First-principles data

| Formula | Space group | Case | Theory | Remark | Result | experiment |
|---|---|---|---|---|---|---|
| Co3Ag4Cu | P2/m, no. 10 | - | EAM (force field) | - | lowest zone-center optical phonon frequency (negative if imaginary) 39.03 cm⁻¹ | - |
| Hf8Ni | I4/mmm, no. 139 | - | MACE-MPA-0 (machine-learned potential) | - | lowest zone-center optical phonon frequency (negative if imaginary) -47.68 cm⁻¹ | - |
| VHfS4 | I-4, no. 82 | - | PET-OMat-S (machine-learned potential) | - | lowest zone-center optical phonon frequency (negative if imaginary) 64.96 cm⁻¹ | - |
| Ba2Y2Sn2O | I4/mmm, no. 139 | - | MACE-MPA-0+D3(BJ) (machine-learned potential) | - | lowest zone-center optical phonon frequency (negative if imaginary) 67.56 cm⁻¹ | - |
| ordered ScSbSe1.5Te1.5 | Imm2, no. 44 | - | PET-OMat-S (machine-learned potential) | - | lowest zone-center optical phonon frequency (negative if imaginary) -62.17 cm⁻¹ | - |
| Hf3InN | Pm-3m, no. 221 | - | PET-OMAD-S (machine-learned potential) | - | lowest zone-center optical phonon frequency (negative if imaginary) 129.4 cm⁻¹ | - |
| Sc3Ag2In | P4/mmm, no. 123 | - | BEEF-vdW | - | lowest zone-center optical phonon frequency (negative if imaginary) 72.22 cm⁻¹ | - |
| ScPd2Al3 | P6/mmm, no. 191 | - | r2SCAN meta-GGA | - | lowest zone-center optical phonon frequency (negative if imaginary) 48.69 cm⁻¹ | - |
| NaInPH | P6_3mc, no. 186 | - | PET-MAD-S 1.6 (machine-learned potential) | - | lowest zone-center optical phonon frequency (negative if imaginary) 47.33 cm⁻¹ | - |
| WMo10 | C2/m, no. 12 | - | PET-OMat-S (machine-learned potential) | - | lowest zone-center optical phonon frequency (negative if imaginary) 85.10 cm⁻¹ | - |
| CrFe5Si2 | I4/mmm | - | DFT (PBEsol) | doubtful | lowest zone-center optical phonon frequency (negative if imaginary) 200.0 cm⁻¹ | - |
| ordered Pt5Al0.5Ga0.5As | I4/mmm, no. 139 | - | HSEsol | - | lowest zone-center optical phonon frequency (negative if imaginary) 25.42 cm⁻¹ | - |
| NaFeP | P4/nmm, no. 129 | - | DFT (PBEsol) | - | lowest zone-center optical phonon frequency (negative if imaginary) 164.8 cm⁻¹ | - |
| MnNiGe4 | P4/mmm, no. 123 | - | PET-OMat-S (machine-learned potential) | - | lowest zone-center optical phonon frequency (negative if imaginary) 45.92 cm⁻¹ | - |
| K2Ga2As3 | P21/c | - | DFT (PBEsol) | - | lowest zone-center optical phonon frequency (negative if imaginary) 27.41 cm⁻¹ | - |
| BaSr2CaMg4Co4Sn8 | I4/mmm | - | DFT (PBEsol) | - | lowest zone-center optical phonon frequency (negative if imaginary) -41.26 cm⁻¹ | - |
| K2CaTiSe4 | P2/m, no. 10 | - | PET-MAD-S 1.6 (machine-learned potential) | - | lowest zone-center optical phonon frequency (negative if imaginary) -121.5 cm⁻¹ | - |
| La3Ag3Sb4 | I-43d, no. 220 | - | PET-OMat-S (machine-learned potential) | - | lowest zone-center optical phonon frequency (negative if imaginary) 57.13 cm⁻¹ | - |
| SnMoS2Te2 | P-6m2, no. 187 | - | BEEF-vdW | - | lowest zone-center optical phonon frequency (negative if imaginary) -82.42 cm⁻¹ | - |
| C4H3N3 | Pc, no. 7 | 6 GPa | PET-OMat-S+D3(BJ) (machine-learned potential) | - | lowest zone-center optical phonon frequency (negative if imaginary) 98.69 cm⁻¹ | - |
| CuIn4 | I41/a | - | PET-OMat-S (machine-learned potential) | - | lowest zone-center optical phonon frequency (negative if imaginary) 20.49 cm⁻¹ | - |
| CsPdO6I | P312, no. 149 | - | DFT (PBEsol) | - | lowest zone-center optical phonon frequency (negative if imaginary) 51.90 cm⁻¹; average high-frequency dielectric constant 4.416; static refractive index n(0) averaged over directions 2.102 | - |
| CsRbBrI | P4/mmm | -1% uniaxial strain along [100] | DFT (PBEsol) | - | lowest zone-center optical phonon frequency (negative if imaginary) 23.72 cm⁻¹; average high-frequency dielectric constant 2.743; static refractive index n(0) averaged over directions 1.656 | - |
| vacancy-ordered double perovskite Cs2PtCl6 | Fm-3m | +0.8% uniaxial strain along [110] | DFT (PBEsol) | - | lowest zone-center optical phonon frequency (negative if imaginary) 47.61 cm⁻¹; average high-frequency dielectric constant 3.232; static refractive index n(0) averaged over directions 1.798 | unstrained Cs2PtCl6 (cubic I1_1, Fm-3m): refractive index = 1.757 (at 589 nm) |